Calculated properties

We ran N12-SX on ordered Ge$_{0.75}$Si$_{0.25}$ in P3m1 and found that its calculated smallest direct gap is 0.778 eV.
We ran revM06 on In3GaTeS3 in Pm (+0.5% biaxial strain in the (001) plane) and found that its calculated smallest direct gap is 3.470 eV.